DFT results

Q: What does HSE06 on r2SCAN geometries give for an H atom (neighbours Zn at 1.61 Å (which has 3 O); nearest O at 2.89 and 2.90 Å) at an O vacancy holding two H (charge 0; as two H on metals; the missing O was bonded to 2 Ga and 2 Zn; nearest metals Ga at 1.8 Å, Zn at 2.1 Å, Ga at 2.7 Å, Zn at 2.7 Å and Zn at 3.6 Å) in amorphous InGaZnO4 of low density (5.24 g/cm³) (remark: such values missed their lab check, which had only other elements; a learned potential made the glass; includes a lasting rearrangement of the glass)?
A: The quadrupole coupling C_Q of ²H is 0.062 MHz and the field-gradient asymmetry η is 0.05.